Formula, Symmetry, Case, Functional, Remark, Result
Ti₄TaV₃C₄, "R3m, rhombohedral", "zirconium-for-titanium substitution (Zr_{Ti}) (site 2 of 2), 1 of 8 replaced", OFR2, -, density of states within about 0.4 eV of the Fermi level 0.784 states/eV per atom
ordered InTe₀.₂₅S₀.₇₅, "Pm, monoclinic", "bismuth-for-tellurium substitution (Bi_{Te}), 1 of 4 replaced", r²SCAN+SOC, -, calculated widest gap near the Fermi level 0.472 eV; calculated gap between filled and empty levels 0.000 eV
Sc₂Ag₂SnS₆, "C2/m, monoclinic", "(010) facet, t_film = 11.2 Å", r2SCAN, -, calculated smallest direct gap 1.338 eV
HfTiZrS3Se3, R3, -, GLLB-SC, -, calculated band gap 0.86 eV
La2Ag4ZnAl3, C222, "neutral La interstitial, 30-atom cell, from the pure elements", PET-MAD-S 1.6 (machine-learned potential), -, formation energy 2.96 eV
PtAl2In2Ga, P-4m2, -, HSE06, -, elastic Debye temperature 243.6 K
Ca₄H₃F₅, "P4̄3m, cubic", -, PBEsol+D3, -, hole mass (harmonic mean over directions) 2.132 m_e; shear modulus (Hill average) 38.25 GPa; Young's modulus (Hill average) 96.82 GPa; highest zone-centre vibration of the computed cell 996.2 cm⁻¹; energy of mixing from CaF2 and CaH2 in the Fm-3m structure 6.789 meV/atom; Poisson's ratio (Hill average) 0.266
InGaS2, C2/c, -, r2SCAN, -, transverse speed of sound in a polycrystal 1.591 km/s; elastic Debye temperature 181.3 K
NbZn₂Ga, "P4/mmm, tetragonal", "neutral gallium antisite on the niobium site (Ga_{Nb}), 32-atom supercell", r2SCAN, -, density of states within about 0.4 eV of the Fermi level 0.229 states/eV per atom
zinc metastannate, "Pnc2, orthorhombic", -, PBEsol, -, transverse speed of sound in a polycrystal 2.982 km/s; elastic Debye temperature 447.7 K
VZn₃Ga₃, "R3̄m, rhombohedral", "lithium-for-zinc substitution (Li_{Zn}), 1 of 12 replaced", HSE06, -, substitution energy -0.22 eV
CsB₃H₃, "Fm3̄m, cubic", "neutral interstitial cesium (Csᵢ), 28-atom supercell", WC, doubtful, net spin moment of the cell 0.333 μB; largest spin moment on one atom 0.004 μB
EuPt4In, F-43m, "Sr substituting for Eu, 1 in 4", PBEsol, -, lattice constant a 7.591 Å; mean distance from the doped site to its 16 nearest neighbours 3.199 Å; change in volume per atom 0.475 %
VOBr2, Immm, -, HSE06+D3(BJ), -, calculated band gap 1.09 eV
SrPt2Cd4, P42/mnm, "Pd substituting for Pt, 1 in 8", PBEsol, -, substitution energy 0.08 eV
Nb₃Se₄, "P6₃/m, hexagonal", "rhodium-for-niobium substitution (Rh_{Nb}), 1 of 12 replaced", HSEsol, -, density of states within about 0.4 eV of the Fermi level 0.245 states/eV per atom